HSEsol gives Cs₂Cu₂TiS₄ (No. 132) an average volume per atom of 24.0 A^3/atom.